InP by an optimally tuned hybrid (PBE-based) → tuned share of exact exchange at short range 22.0 %, spread of the Wannier function that it's tuned on 3.92 Å²